First-principles data

r2SCAN+rVV10 gives a (210)-oriented cubic Zn6Ru9GeSb8 surface (Fm-3m) a surface energy per unit area of 1.89 J m-2.
hybrid DFT (HSE06) predicts that orthorhombic Cs2HfO4 (Cmcm) has a calculated minimum vertical gap between the valence and conduction bands of 4.91 eV and a calculated band gap with SOC of 4.91 eV.
hybrid DFT (HSE06) predicts that PdZr5Mo12O48 (P-3) has a calculated minimum vertical gap between the valence and conduction bands of 3.28 eV and a calculated band gap with SOC of 3.21 eV.
r2SCAN+rVV10 predicts that the (01-12) surface of NaAgSc2O4 (P-3m1) (against: InP) has a semi-local DFT ionization potential (IP) of 5.14 eV and a χ (semilocal DFT) of 1.94 eV.
DFT (r2SCAN) gives rhombohedral Ta4Zr3Ba8O24 (R-3m) a G of 58 GPa and a Young's modulus of 151 GPa.
DFT (r2SCAN) gives cubic MoSi63 (P-43m) a formation enthalpy of 0.04 eV atom⁻¹.
optB86b-vdW predicts that Ba2SrAs2S6 (Cc) has a formation enthalpy of -1.37 eV atom⁻¹.
hybrid DFT (HSE06) predicts that monoclinic Zn8RbCsSb2Te6O32 (P2) has a calculated minimum vertical gap between the valence and conduction bands of 2.78 eV.
r2SCAN+rVV10 predicts that tetragonal Zn2CdMgTe4 (I-4) has a formation enthalpy of -0.64 eV atom⁻¹.
DFT (r2SCAN) gives a (110)-oriented tetragonal Nb4TaS4 surface (I4/m) a surface energy per unit area of 0.92 J m-2.
hybrid DFT (HSE06) gives triclinic ReMo5AuCa17O36 (P1) a calculated band gap with SOC of 2.00 eV.
DFT (r2SCAN) gives the (0001) surface of TlLaO2 (R-3m) a valence band maximum below the vacuum level of 5.12 eV.